Compound & Case & Functional & Remark & C_Q(⁷¹Ga) [MHz] & Asymmetry η_Q of the quadrupole coupling tensor \\
\hline
amorphous gallium-zinc oxide (2:1 Ga:Zn) & Ga atom (neighbours O at 1.88, 1.89, 1.91 and 2.34 Å; H at 1.58 Å; nearest metal Zn at 2.75 Å; 1.58 Å from the defect) at interstitial H (charge -1; as H on metal; nearest metals Ga at 1.6 Å, Zn at 1.9 Å, Ga at 3.0 Å, Ga at 3.3 Å and Ga at 3.6 Å) & r²SCAN & such values missed their lab check; a learned potential made the glass; usually not the lowest form at this charge; includes a lasting rearrangement of the glass & -15.9 & 0.71 \\
non-crystalline In–Ga–Zn oxide with [In]:[Ga]:[Zn] = 3:1:1 & Ga atom (with a share of the trapped electrons; neighbours O at 1.84, 1.84 and 1.89 Å; nearest metal In at 2.74 Å; 1.67 Å from the defect) at an O vacancy with one H 3.6 Å away (charge -1; as H on metal; the missing O was bonded to 3 In; the metals nearest to the vacant site are Ga at 1.7 Å, In at 1.7 Å, In at 2.3 Å, In at 3.1 Å and In at 3.1 Å) & HSE06 on r2SCAN geometries & such values missed their lab check; a learned potential made the glass; it may ionize in a larger cell; metals trap two of the electrons, and in HSE06 such forms are almost never as stable as charge +1 & 10.5 & 0.55 \\